First-principles data

OFR2 run on V₄MoSc [F-43m, #216] finished: ΔEf = 0.13 eV/atom
HSE06 run on stannite SnCoAg₂S₄ finished: volume = 23.0 Å^3/atom
SevenNet-l3i5 (machine-learned potential) run on AlB2-type VB₂ finished: lowest Γ-point phonon frequency excluding acoustic modes (imaginary reported as negative) = 313.8 1/cm
PET-OMAD-S (machine-learned potential) run on CsRb3Te4 [Pm] finished: Voigt–Reuss–Hill shear modulus = 8.80 GPa, aggregate Young's modulus Y (VRH) = 21.89 GPa, frequency of the highest optical mode at Γ in the computed cell = 159.3 1/cm, mixing energy relative to CsTe and RbTe in the Pbam structure = 4.342 meV/atom, Poisson's ratio (Hill) = 0.243, speed of sound (longitudinal, polycrystalline) = 2.329 km s⁻¹
PET-OMAD-S+D3(BJ) (machine-learned potential) run on Mg3AsBr3 [Pm] (remark: doubtful: it relaxed to a cell whose proportions differ from the given one's by over 8%; without LO-TO splitting) finished: highest optical phonon frequency at Γ = 379 1/cm
PBEsol run on Hf2MoAg [P4/mmm] finished: electronic density of states near the Fermi level (within about 0.2 eV) = 0.771 states/eV per atom, mean Fermi speed = 4.218 10⁵ m/s, Voigt–Reuss–Hill shear modulus = 51.45 GPa, aggregate Young's modulus Y (VRH) = 137.7 GPa, elastic tensor component C11 = 229.4 GPa, elastic tensor component C12 = 118.0 GPa
r²SCAN run on In5NP2As2 [R3m] (remark: without LO-TO splitting) finished: highest optical phonon frequency at Γ = 509 1/cm
HSE06 run on WTiN [Imma, #74] finished: electronic density of states near the Fermi level (within about 0.2 eV) = 0.370 states/eV per atom
PBEsol+DMFT run on C16 NiZr₂, +1.5% uniaxial strain along [110] finished: largest persistent d-electron local moment in the paramagnet = 0.037 Bohr magnetons, largest equal-time local magnetic moment of any d shell = 1.038 Bohr magnetons, quasiparticle mass enhancement = 1.049
HSE06 run on BeCs₂O₂ [I4/mmm, #139] finished: volumetric mass density = 4.120 g/cc, mean nearest-neighbor separation = 2.055 Å, a-axis length = 4.395 Å, c lattice constant = 12.80 Å, average distance from the Cs site to its 5 nearest neighbors = 3.124 Å
MACE-MPA-0 (machine-learned potential) run on Cd3SnTe4 [R-3m] finished: ΔEf = -0.32 eV/atom
PET-MAD-S 1.6 (machine-learned potential) run on Al₂In₅As₅P₂ [R3m, #160] finished: lowest Γ-point phonon frequency excluding acoustic modes (imaginary reported as negative) = 28.26 1/cm, mean κ_lat (T = 300 K) = 16.77 W/m-K, lattice thermal conductivity κ⊥ (normal to c) at room temperature = 18.64 W/m-K, κL along the c axis at room temperature = 13.02 W/m-K, average κL at room temperature (isotopically pure) = 16.79 W/m-K
PBEsol run on GaIn₂Ir₃Fe₃Ti₃ [Imm2, #44] finished: ΔEf = -0.46 eV/atom
PET-OMat-S+D3(BJ) (machine-learned potential) run on LiKSe [P4/nmm, #129], at 3 GPa finished: mean κ_lat (T = 300 K) = 6.894 W/m-K, lattice thermal conductivity κ⊥ (normal to c) at room temperature = 8.281 W/m-K, κL along the c axis at room temperature = 4.119 W/m-K, average κL at room temperature (isotopically pure) = 7.502 W/m-K
HSE06 run on Ta₃AsP₂ [P-6m2, #187] finished: calculated band gap Eg = 0.00 eV
HSE06 run on PtNaPS₄ [I4/mcm, #140], at 1 GPa finished: calculated band gap Eg = 2.52 eV